DFT results

| compound | case | method | remark | result |
|---|---|---|---|---|
| CoCp2 adsorbed on Ru(0001), with a quarter layer of O in hcp hollows (2×2) | coverage 0.99 per nm², intact | r2SCAN+rVV10 | - | net Bader charge on the adsorbate 0.45 e; work function change on adsorption -2.44 eV; magnitude of the adsorbate's Hirshfeld spin moment 0.00 μB |
| TiBr4 adsorbed on hydroxylated m-ZrO2(-111), 4.5 bridging OH nm⁻² | coverage 0.75 per nm², intact | r2SCAN+rVV10 | a bond of the surface opens | net Bader charge on the adsorbate -0.25 e; vacuum level shift on adsorption 1.12 eV |
| C adatom on Rh(211) already carrying 19.7 O atoms/nm² | 1.07 nm² cell | rev-vdW-DF2 | the surface itself rearranges; the layer rearranges into a higher form than its reference, and a lower one may exist; an adsorbed state may be short-lived; may include a further rebuilding of the surface | net Bader charge on the adsorbate -0.56 e; work function change on adsorption 0.09 eV; highest harmonic wavenumber of the adsorbate 646 cm-1 |
| B2H6/NiAl(110), clean surface | coverage 1.08 per nm², intact | r2SCAN+rVV10 | partly dissociated, with a bond stretched by over 18%; at best metastable, as a reacted form is lower in r2SCAN+rVV10 | net Bader charge on the adsorbate -0.29 e; work function change on adsorption -0.16 eV |
| NH3 on H-terminated Si(110), all top-layer Si dangling bonds capped by H | coverage 0.80 per nm², intact | r2SCAN+rVV10 | - | net Bader charge on the adsorbate 0.01 e; vacuum level shift on adsorption -0.41 eV |
| Rh(CH3C(O)CHC(CH2)O)(acac) adsorbed on Si-terminated MnP-type RhSi(011) (axes b < a < c) | acac: acetylacetonate | rev-vdW-DF2 | - | net Bader charge on the adsorbate -2.44 e; work function change on adsorption (one adsorbate per 1.58 nm²) -0.66 eV; highest harmonic wavenumber of the adsorbate 3094 cm-1 |
| Ir(EtCp)(cod) adsorbed on Al/Ir-terminated IrAl(110) precovered with 4.5 Al per nm² | 1.79 nm² cell, cod: 1,5-cyclooctadiene | rev-vdW-DF2 | - | net Bader charge on the adsorbate -2.08 e; work function change on adsorption -0.45 eV; highest harmonic wavenumber of the adsorbate 3104 cm-1 |
| TaCl adsorbed on the N-terminated (10-11) surface of ε-TaN | - | rev-vdW-DF2 | - | net Bader charge on the adsorbate 0.69 e; work function change on adsorption (one adsorbate per 1.12 nm²) 0.48 eV; highest harmonic wavenumber of the adsorbate 368 cm-1 |
| surface-bound Cu(CF3C(O)CC(CF3)O) on copper (111) | - | rev-vdW-DF2 | - | net Bader charge on the adsorbate -0.86 e; work function change on adsorption (one adsorbate per 1.41 nm²) 0.39 eV; highest harmonic wavenumber of the adsorbate 1503 cm-1 |
| Ru(CH3C(CH2)C(CH2)CH2) adsorbed on Ru/Si-terminated CsCl-type RuSi(110) | - | rev-vdW-DF2 | - | net Bader charge on the adsorbate -0.34 e; work function change on adsorption (one adsorbate per 0.97 nm²) -0.81 eV; highest harmonic wavenumber of the adsorbate 3098 cm-1 |
| P(NMe2)3 adsorbed on hydroxylated α-Al2O3(0001), with 15.3 bridging OH per nm² | coverage 0.73 per nm², intact | r2SCAN+rVV10 | - | net Bader charge on the adsorbate 0.06 e; vacuum level shift on adsorption 0.10 eV |
| CH3C(CH)CH3 bound to the (001) face of β-Mo2N terminated by both molybdenum and nitrogen | - | rev-vdW-DF2 | some starts fell apart, so it may be short-lived | net Bader charge on the adsorbate -0.84 e; work function change on adsorption (one adsorbate per 1.08 nm²) -0.23 eV; highest harmonic wavenumber of the adsorbate 3018 cm-1 |
| cyclo[C(CHCH2)CHCHCHCH] adsorbed on δ-phase Ni2Si(100) with Ni termination (axes b < a < c) | - | rev-vdW-DF2 | - | net Bader charge on the adsorbate -0.35 e; work function change on adsorption (one adsorbate per 1.05 nm²) -0.57 eV; highest harmonic wavenumber of the adsorbate 3122 cm-1 |
| CH4 on the chlorinated monoclinic HfO2(-111) slab, terminal Cl at 2.3 nm⁻² and bridging Cl at 6.9 nm⁻² | coverage 0.76 per nm², intact | r2SCAN+rVV10 | - | net Bader charge on the adsorbate 0.00 e; vacuum level shift on adsorption -0.04 eV |
| chain-C6 adsorbed on Co/Si-terminated CoSi(100) | chain-C6: a chain of bare carbon atoms | rev-vdW-DF2 | - | net Bader charge on the adsorbate -1.79 e; work function change on adsorption (one adsorbate per 1.17 nm²) 0.27 eV; highest harmonic wavenumber of the adsorbate 1931 cm-1 |
| atomic F adsorbed on bare Si0.5Ge0.5(100), with buckled dimers (p(2×2)) | coverage 0.82 per nm² | r2SCAN+rVV10 | one random arrangement of the alloy | net Bader charge on the adsorbate -0.88 e; vacuum level shift on adsorption 0.13 eV; magnitude of the adsorbate's Hirshfeld spin moment 0.00 μB |
| atomic Cl adsorbed on hydroxylated tetragonal SrTiO3(001), SrO-ended, with 3.3 OH that bridge two Sr and 3.3 lattice OH per nm² | coverage 0.83 per nm² | r2SCAN+rVV10 | the real surface's reconstruction is left out; the surface is metastable, as it has a lower form; a bond of the surface opens | net Bader charge on the adsorbate -0.64 e; vacuum level shift on adsorption 0.70 eV; magnitude of the adsorbate's Hirshfeld spin moment 0.26 μB |
| AlClF adsorbed on Al/Rh-terminated RhAl(110) | - | rev-vdW-DF2 | - | net Bader charge on the adsorbate 0.27 e; work function change on adsorption (one adsorbate per 1.01 nm²) 0.51 eV; highest harmonic wavenumber of the adsorbate 562 cm-1 |
| cyclo[CCHCHCHCHCH] adsorbed on Si-terminated C54-TiSi2(111) precovered with 18.4 Si per nm² | 1.36 nm² cell | rev-vdW-DF2 | the surface itself rearranges; the layer rearranges into a lower form than its reference; an adsorbed state may be short-lived; the layer is metastable | net Bader charge on the adsorbate -0.68 e; work function change on adsorption -0.08 eV; highest harmonic wavenumber of the adsorbate 3098 cm-1 |
| SiCl3 on Co(0001) | - | rev-vdW-DF2 | - | net Bader charge on the adsorbate -0.24 e; work function change on adsorption (one adsorbate per 0.85 nm²) 0.11 eV; highest harmonic wavenumber of the adsorbate 514 cm-1 |
| Ir(EtCp)(cod) adsorbed on Ir(111) precovered with 7.4 O per nm² | 1.61 nm² cell, cod: 1,5-cyclooctadiene | rev-vdW-DF2 | includes a transfer of charge that depends on the cell, and is probably overstated | net Bader charge on the adsorbate 0.52 e; work function change on adsorption -1.52 eV; highest harmonic wavenumber of the adsorbate 3157 cm-1 |
| Mo(CO)6/RuAl(110), clean surface | coverage 1.00 per nm², intact | r2SCAN+rVV10 | at best metastable, as a reacted form is lower in r2SCAN+rVV10 | net Bader charge on the adsorbate -2.11 e; work function change on adsorption 0.54 eV |
| pyridine adsorbed on fluorinated rutile TiO2(110), with 5.2 terminal F and 5.2 bridging F per nm² | coverage 0.87 per nm², intact | r2SCAN+rVV10 | the surface is metastable, as it has a lower form | net Bader charge on the adsorbate 0.25 e; vacuum level shift on adsorption -1.66 eV |
| Co(CH3C(CH2)CH3)Cl adsorbed on Al/Co-terminated CoAl(110) | - | rev-vdW-DF2 | - | net Bader charge on the adsorbate -1.09 e; work function change on adsorption (one adsorbate per 0.91 nm²) -0.57 eV; highest harmonic wavenumber of the adsorbate 3018 cm-1 |
| Al(CH3) adspecies on the Al termination of CuAl2(001) (theta phase) | - | rev-vdW-DF2 | - | net Bader charge on the adsorbate 0.37 e; work function change on adsorption (one adsorbate per 1.46 nm²) 0.06 eV; highest harmonic wavenumber of the adsorbate 3025 cm-1 |
| GaMe3 adsorbed on α-cristobalite SiO2(101) with 2.4 OSiMe3 and 2.4 OH per nm² | coverage 0.61 per nm², intact | r2SCAN+rVV10 | distant slab atoms move, so it may depend on the cell's size; one of several forms of this termination | net Bader charge on the adsorbate -0.01 e; vacuum level shift on adsorption 0.25 eV |
| CHCHCHCHCHCC on Mo(110) | - | rev-vdW-DF2 | - | net Bader charge on the adsorbate -2.46 e; work function change on adsorption (one adsorbate per 1.12 nm²) -0.49 eV; highest harmonic wavenumber of the adsorbate 3038 cm-1 |
| CH2CNCH2 adsorbed on the Si-terminated CoSi2(111) surface | - | rev-vdW-DF2 | - | net Bader charge on the adsorbate -1.83 e; work function change on adsorption (one adsorbate per 1.12 nm²) -0.53 eV; highest harmonic wavenumber of the adsorbate 3033 cm-1 |
| SiHMe3 adsorbed on bare Pt(111) | coverage 0.94 per nm², intact | r2SCAN+rVV10 | at best metastable, as a reacted form is lower in r2SCAN+rVV10 | net Bader charge on the adsorbate 0.05 e; work function change on adsorption -0.30 eV |
| adsorbed CHCHCHCHCHC on N/Ti-terminated TiN(100) | - | rev-vdW-DF2 | - | net Bader charge on the adsorbate -0.84 e; work function change on adsorption (one adsorbate per 1.07 nm²) 0.53 eV; highest harmonic wavenumber of the adsorbate 3038 cm-1 |
| MoF6 adsorbate on a bare germanium (100) substrate, p(2×2) buckled-dimer surface | coverage 0.78 per nm², intact | r2SCAN+rVV10 | partly dissociated, with a bond stretched by over 18%; the gap nearly closes, so it's sensitive to the cell and method | net Bader charge on the adsorbate -1.25 e; vacuum level shift on adsorption 0.88 eV; magnitude of the adsorbate's Hirshfeld spin moment 1.54 μB |
| benzotriazole adsorbed on bare α-MoO3(010) | coverage 0.77 per nm², intact | r2SCAN+rVV10 | the gap nearly closes, so it's sensitive to the cell and method | net Bader charge on the adsorbate 0.07 e; vacuum level shift on adsorption 0.03 eV |